clean (111) facet of Cu, MoO2Cl2 adsorbed on a full inhibitor layer of acetic acid (bound by AcOH → C2H3O2* + ½ H2; 6.7 per nm²), simulation cell cross-section 1.48 nm² by r2SCAN+rVV10 (remark: not checked against measurements) -> molecular adsorption energy, E(surface + molecule) − E(surface) − E(molecule) -0.54 eV
CaPd2Si2 [I4/mmm], after r2SCAN structural relaxation by HSE06 + Boltzmann transport with a constant mean free path (remark: the same calculation in r2SCAN missed its lab check; a component's sign depends on the scattering that is assumed) -> ordinary low-field Hall coefficient R_H for B ∥ a at 295 K (negative for electrons) 0.261 ×10⁻¹⁰ m³/C, ordinary Hall resistivity per unit field ρ_H/B at 295 K for weak B along c (negative for electron-like conduction) 0.824 ×10⁻¹⁰ m³/C, direction-averaged ordinary low-field Hall coefficient R_H at 295 K (negative for electrons) 0.449 ×10⁻¹⁰ m³/C